Al3Sc(111)/LaAlO3(10−10) (rhombohedral perovskite structure) stack by r²SCAN+rVV10 with HSE06 band edges => Schottky barrier Φ_n 1.22 eV